Relaxed structures from a DFT study of the etch step *Hf + *NH2 + HBr(g) → *Hf-Br + NH3(g) (HBr turning NH2 into NH3) on aminated monoclinic HfO2(001), with 3.8 bridging NH2 and 3.8 bridging OH per nm²

They can include metastable forms and reference structures, such as a clean host or a free molecule. Learned potentials proposed many of the starting structures, and made any amorphous part.

A slab (BrH22Hf32N7O64), relaxed in r2SCAN+rVV10 with the first 40 atoms held:
126
Lattice="10.179 0 0 0 10.3684 0 0 0 27.5" pbc="T T F"
H 9.373 1.047 6
H 4.284 1.05 6.001
H 4.287 6.232 6
H 9.374 6.232 6.001
H 3.098 2.048 6.49
H 8.188 2.046 6.488
H 3.101 7.231 6.486
H 8.187 7.23 6.488
N 3.767 1.36 6.815
N 8.857 1.359 6.814
N 3.769 6.543 6.813
N 8.856 6.543 6.815
O 4.429 3.962 7.258
O 9.518 3.962 7.258
O 4.428 9.146 7.258
O 9.518 9.146 7.258
H 0.518 0.019 7.366
H 5.608 0.019 7.365
H 0.519 5.203 7.365
H 5.607 5.203 7.37
O 1.145 0.739 7.639
O 6.234 0.739 7.64
O 1.146 5.925 7.638
O 6.234 5.923 7.642
Hf 2.993 4.974 8.156
Hf 8.082 4.974 8.157
Hf 2.992 10.159 8.157
Hf 8.082 10.158 8.157
Hf 5.071 2.413 8.383
Hf 10.161 2.412 8.382
Hf 5.071 7.597 8.383
Hf 10.16 7.596 8.383
O 1.775 3.385 8.637
O 6.864 3.384 8.637
O 1.775 8.568 8.637
O 6.864 8.569 8.637
O 3.574 1.24 9.471
O 8.664 1.239 9.47
O 3.574 6.424 9.47
O 8.663 6.423 9.471
O 4.039 3.896 9.773
O 9.129 3.897 9.773
O 4.041 9.083 9.773
O 9.125 9.081 9.785
O 0.781 1.691 10.33
O 5.873 1.69 10.328
O 0.783 6.876 10.324
O 5.871 6.877 10.328
Hf 2.465 2.774 10.657
Hf 7.554 2.775 10.655
Hf 2.462 7.965 10.653
Hf 7.55 7.961 10.663
Hf 4.703 0.222 11.111
Hf 9.786 0.225 11.116
Hf 4.699 5.405 11.106
Hf 9.787 5.41 11.106
O 1.321 4.301 11.365
O 6.413 4.302 11.364
O 1.321 9.49 11.366
O 6.417 9.487 11.377
O 3.136 1.334 12.047
O 8.218 1.337 12.048
O 3.128 6.52 12.041
O 8.219 6.522 12.044
O 3.626 3.84 12.331
O 8.715 3.844 12.328
O 3.625 9.026 12.324
O 8.715 9.035 12.368
O 0.345 0.874 13.019
O 5.434 0.862 13.021
O 5.428 6.048 13.008
O 0.337 6.052 13.007
Hf 2.054 4.946 13.265
Hf 7.147 4.952 13.266
Hf 2.059 10.135 13.271
Hf 7.148 10.132 13.293
Hf 4.293 2.398 13.722
Hf 9.378 2.411 13.712
Hf 4.273 7.579 13.699
Hf 9.388 7.58 13.733
O 0.898 3.466 14.032
O 5.991 3.463 14.028
O 0.91 8.634 14.01
O 5.991 8.627 14.022
O 2.717 1.272 14.613
O 7.828 1.275 14.61
O 2.709 6.454 14.602
O 7.796 6.466 14.604
O 3.19 3.931 14.902
O 8.284 3.951 14.904
O 3.207 9.118 14.896
O 8.259 9.124 14.998
O 4.976 1.808 15.746
O 4.956 6.987 15.717
O 10.068 6.986 15.727
O 10.05 1.84 15.755
Hf 1.692 2.764 15.99
Hf 6.772 2.769 15.99
Hf 1.687 7.943 15.98
Hf 6.724 7.904 15.966
Hf 3.769 0.207 16.228
Hf 8.882 0.26 16.245
Hf 3.745 5.387 16.227
Hf 8.84 5.407 16.236
O 0.595 9.691 16.564
O 5.6 4.444 16.69
O 0.526 4.451 16.688
O 5.648 9.612 16.69
H 1.202 0.022 16.929
H 1.141 5.169 16.993
H 6.226 5.167 16.977
O 2.342 1.236 17.135
O 7.422 1.247 17.123
O 2.327 6.414 17.134
O 7.343 6.383 17.1
H 6.259 10.295 17.067
N 2.975 3.826 17.563
N 8.068 3.842 17.568
N 2.985 9.011 17.559
H 3.637 3.135 17.897
H 8.721 3.147 17.908
H 3.637 8.319 17.909
Br 8.314 8.934 18.264
H 2.451 4.14 18.372
H 7.541 4.158 18.374
H 2.449 9.327 18.36
